DFT results

* Na2Li2NpO5 [Cm]: PBEsol+U maximum site-projected spin moment 0.986 Bohr magnetons
* CrI3 (chromium triiodide), substitutional Ti on the Cr site in a sheet, 1 in 8: mBEEF IP 5.67 eV